Computed values

1. SbF3 (space group C2221): the Bethe-Salpeter equation (on r2SCAN's bands) binding energy of the lowest singlet exciton by the Bethe-Salpeter equation 1.379 eV, height of the first bright exciton above the lowest singlet 0.000 meV, total oscillator strength of the first bright exciton 6.79 per nm³, best-polarised oscillator strength of the first bright exciton 20.4 per nm³, height of the lowest singlet exciton above the lowest triplet 1375.8 meV
2. SbOF (space group P212121): the Bethe-Salpeter equation (on r2SCAN's bands) binding energy of the lowest singlet exciton by the Bethe-Salpeter equation 0.751 eV, height of the lowest singlet exciton above the lowest triplet 548.6 meV